Simulation summary

compound, symmetry, system, theory, volume per atom [Å^3/atom]
Co2PdNi3As3, Amm2, -, PET-OMat-S (machine-learned potential), 12.8
CaFe2Si2, I4/mmm, -1% uniaxial strain along [100], PET-OMat-S (machine-learned potential), 15.3
MgCd2Se3, Cc, -, PBEsol, 27.4
Nb3Se2Te4, P3m1, at 4 gigapascals, rev-vdW-DF2, 24.6
ordered Hf0.5Ti0.5Ag, P4mm, -, r2SCAN, 18.1
BeMg3S4, P-43m, -, r2SCAN+D4, 20.2
ordered BeSe0.25Te0.75, P-4m2, at 6 gigapascals, HSE06, 19.3
MgCdZnO3, P-3m1, uniaxially strained by -3% along [0001], MACE-MPA-0 (machine-learned potential), 11.0